First-principles data

| compound | system | method | result |
|---|---|---|---|
| gaseous InMe2(NEt2) | name: (diethylamido)dimethylindium | ωB97M-V//ωB97X-D3(BJ) | In 5p contribution to the orbital occupied by the extra electron at the optimized anion geometry 45 %; In 5s contribution to the orbital occupied by the extra electron at the optimized anion geometry 20 %; C 2p contribution to the orbital occupied by the extra electron at the optimized anion geometry 10 %; N 2p contribution to the orbital occupied by the extra electron at the optimized anion geometry 8 %; H 1s contribution to the orbital occupied by the extra electron at the optimized anion geometry 5 %; proportion of the additional electron's orbital in the relaxed negative ion not described by the free atoms' occupied shells 9 % |
| gaseous InH(NMe2)2 | name: bis(dimethylamido)hydridoindium | ωB97M-V//ωB97X-D3(BJ) | In 5p contribution to the orbital occupied by the extra electron at the optimized anion geometry 50 %; In 5s contribution to the orbital occupied by the extra electron at the optimized anion geometry 21 %; N 2p contribution to the orbital occupied by the extra electron at the optimized anion geometry 13 %; H 1s contribution to the orbital occupied by the extra electron at the optimized anion geometry 10 %; proportion of the additional electron's orbital in the relaxed negative ion not described by the free atoms' occupied shells 4 %; root-mean-square radius of the excess electron's orbital at the optimized anion geometry 2.2 Å |